First-principles data

formula & system & method & remark & thermochemical threshold energy at 0 K [eV] \\
\hline
gas-phase ion-pair formation e⁻ + SbMe2(NiPr2) → SbMe2⁻ + NiPr2⁺ (rearranged) + e⁻ & - & B2GP-PLYP-D3(BJ)//ωB97X-D3(BJ) & not checked against measurements & 6.01 \\
gas-phase dissociative ionization e⁻ + Al(OEt)3 → Al(OEt)2 + OEt⁺ (rearranged) + 2 e⁻ & - & CCSD(T)//ωB97X-D3(BJ) & not checked against measurements & 11.29 \\
gas-phase dissociative ionization e⁻ + Nb(NtBu)(OH) → Nb(OH)⁺ + NtBu + 2 e⁻ & - & CCSD(T)//ωB97X-D3(BJ) & not checked against measurements; a ground state's spin is unsure & 12.12 \\
the gas-phase ion-pair formation e⁻ + W(vtms)(CO)4 → W(vtms)(CO)3⁻ (rearranged) + CO⁺ + e⁻ & vtms: vinyltrimethylsilane & PBE0-D3(BJ)//ωB97X-D3(BJ) & not checked against measurements & 14.06 \\
gas-phase dissociative electron attachment e⁻ + TeMePh → TePh⁻ + CH3 & - & B2GP-PLYP-D3(BJ)//ωB97X-D3(BJ) & not checked against measurements & 0.06 \\
gas-phase dissociative ionization e⁻ + Co(CO)2(NO)(SMe2) → Co(CO)2(NO) + Me2S⁺ + 2 e⁻ & - & PBE0-D3(BJ)//ωB97X-D3(BJ) & not checked against measurements & 9.60 \\
gas-phase dissociative electron attachment e⁻ + Ta(NEt)F3 → Ta(NEt)F2 + F⁻ & - & CCSD(T)//ωB97X-D3(BJ) & not checked against measurements & 3.13 \\
gas-phase dissociative electron attachment e⁻ + PtMe2(PMe3) → PtMe(PMe3) + CH3⁻ & - & B2GP-PLYP-D3(BJ)//ωB97X-D3(BJ) & not checked against measurements & 2.62 \\
the gas-phase ion-pair formation e⁻ + BMe2Ph → BMe2⁺ + Ph⁻ + e⁻ & - & CCSD(T)//ωB97X-D3(BJ) & not checked against measurements & 9.96 \\
the gas-phase dissociative ionization e⁻ + TaF4(NH2) → TaF4 + NH2⁺ + 2 e⁻ & - & CCSD(T)//ωB97X-D3(BJ) & not checked against measurements & 15.35 \\
gas-phase ion-pair formation e⁻ + SiMe3(CH2tBu) → SiMe2(CH2tBu)⁺ + CH3⁻ + e⁻ & - & CCSD(T)//ωB97X-D3(BJ) & not checked against measurements & 9.80 \\
gas-phase dissociative ionization e⁻ + Ti(tBu)(OMe)3 → Ti(tBu)(OMe)2 + OCH3⁺ (rearranged) + 2 e⁻ & - & PBE0-D3(BJ)//ωB97X-D3(BJ) & not checked against measurements & 11.65 \\
loss of Cl⁻ from ScCl$_2$(NiPr$_2$) on gas-phase electron attachment to leave neutral ScCl(NiPr$_2$) & - & B2GP-PLYP-D3(BJ)//ωB97X-D3(BJ) & not checked against measurements & 1.97 \\
gas-phase dissociative ionization e⁻ + MoO$_2$Cl$_2$(thf) → MoOCl$_2$(thf) + O⁺ + 2 e⁻ & thf: tetrahydrofuran & PBE0-D3(BJ)//ωB97X-D3(BJ) & not checked against measurements; a ground state's spin is unsure & 19.21 \\
gas-phase dissociative ionization e⁻ + CrCpF → CrF + Cp⁺ + 2 e⁻ & - & B2GP-PLYP-D3(BJ)//ωB97X-D3(BJ) & not checked against measurements & 11.47 \\
the gas-phase dissociative electron attachment e⁻ + YH(NMe2)2 → YH(NMe2)⁻ + NMe2 & - & B2GP-PLYP-D3(BJ)//ωB97X-D3(BJ) & not checked against measurements & 2.99 \\